## (110)-oriented orthorhombic HgCd2Se2S surface [Cmc21, #36]
r2SCAN+rVV10 results
valence band maximum below the vacuum level: 5.97 eV

## (11-20)-oriented rhombohedral InPF6 surface [R-3, #148]
r2SCAN+rVV10 results
valence band maximum below the vacuum level: 7.58 eV

## (0001)-oriented trigonal Ba5Nb4O15 surface [P-3m1, #164]
DFT (r2SCAN) results
valence band maximum below the vacuum level: 5.06 eV

## (10-10)-oriented langasite-type barium tantalum gallium silicate surface
DFT (r2SCAN) results
valence band maximum below the vacuum level: 5.67 eV

## (112)-oriented tetragonal CdZnS2 surface [P-4m2, #115]
DFT (r2SCAN) results
valence band maximum below the vacuum level: 6.26 eV

## (10-14)-oriented rhombohedral La2ZnFeO6 surface [R-3, #148]
DFT (r2SCAN) results
valence band maximum below the vacuum level: 5.59 eV

## monoclinic K2PaF7 (potassium heptafluoroprotactinate(V)) [C2/c, #15], (001) surface
DFT (r2SCAN) results
valence band maximum below the vacuum level: 9.41 eV

## LiBO2 [I-42d], (110) surface
DFT (r2SCAN) results
valence band maximum below the vacuum level: 6.80 eV

## Ti2Si2O7 [C2/m], (110) surface
r2SCAN+rVV10 results
valence band maximum below the vacuum level: 4.46 eV

## (20-1)-oriented monoclinic Ga2Se5 surface [C2/m, #12]
r2SCAN+rVV10 results
valence band maximum below the vacuum level: 5.52 eV

## (0001)-oriented trigonal LiSbTeO6 surface [P-31c, #163]
DFT (r2SCAN) results
valence band maximum below the vacuum level: 8.07 eV

## ZrGeTe4 [Cmc21], (010) surface
r2SCAN+rVV10 results
valence band maximum below the vacuum level: 4.88 eV

## (010)-oriented orthorhombic CsCuCdS2 surface [Cmme, #67]
DFT (r2SCAN) results
valence band maximum below the vacuum level: 2.51 eV

## (10-10)-oriented trigonal Cs2PtC2 surface [P-3m1, #164]
DFT (r2SCAN) results
valence band maximum below the vacuum level: 1.39 eV

## orthorhombic K2PbO3 (potassium metaplumbate) [Cmc21, #36], (100) surface
DFT (r2SCAN) results
valence band maximum below the vacuum level: 3.93 eV

## (100)-oriented orthorhombic TlTeF5 surface [Pnma, #62]
r2SCAN+rVV10 results
valence band maximum below the vacuum level: 7.51 eV

## (011)-oriented orthorhombic Sc2SeS2 surface [Immm, #71]
DFT (r2SCAN) results
valence band maximum below the vacuum level: 6.22 eV

## (110)-oriented cubic perovskite barium cerium oxide surface
DFT (r2SCAN) results
valence band maximum below the vacuum level: 5.13 eV

## Ag2Ga2Te3S [C2], (101) surface
r2SCAN+rVV10 results
valence band maximum below the vacuum level: 5.34 eV

## (201)-oriented orthorhombic Ca3CdO4 surface [Cmmm, #65]
DFT (r2SCAN) results
valence band maximum below the vacuum level: 4.39 eV

## Zn3CrN4 [Pmn21], (010) surface, no spin
DFT (r2SCAN) results
valence band maximum below the vacuum level: 5.23 eV

## (11-20)-oriented 10H-carborundum surface [P3m1, #156]
DFT (r2SCAN) results
valence band maximum below the vacuum level: 5.58 eV
observed: SiC (cubic, F-43m): ionisation energy 7 eV (photoemission threshold)

## (10-11)-oriented trigonal MgMn2As2 surface [P-3m1, #164]
DFT (r2SCAN) results
valence band maximum below the vacuum level: 4.09 eV

## (110)-oriented tetragonal Sc2UO6 surface [P42/mnm, #136]
DFT (r2SCAN) results
valence band maximum below the vacuum level: 7.40 eV

## trigonal ZnGa2S4 (zinc gallium sulfide) [P-3m1, #164], (0001) surface
r2SCAN+rVV10 results
valence band maximum below the vacuum level: 4.85 eV

## (102)-oriented tetragonal Cd3ZnS4 surface [I-42m, #121]
r2SCAN+rVV10 results
valence band maximum below the vacuum level: 6.28 eV

## (112)-oriented tetragonal Sr2LaAgF8 surface [I4/mmm, #139]
DFT (r2SCAN) results
valence band maximum below the vacuum level: 6.13 eV

## (110)-oriented chalcopyrite zinc silicon diarsenide surface
DFT (r2SCAN) results
valence band maximum below the vacuum level: 5.37 eV

## BeCdGe2As4 [I-42m], (102) surface
r2SCAN+rVV10 results
valence band maximum below the vacuum level: 5.17 eV

## (10-3)-oriented monoclinic Y3ScS6 surface [P21/m, #11]
r2SCAN+rVV10 results
valence band maximum below the vacuum level: 5.92 eV

## (001)-oriented tetragonal PrBi2O4Br surface [P4/mmm, #123]
r2SCAN+rVV10 results
remark: 4f levels left out
valence band maximum below the vacuum level: 6.94 eV

## (100)-oriented cubic TlPaO3 surface [Pm-3m, #221]
DFT (r2SCAN) results
valence band maximum below the vacuum level: 5.52 eV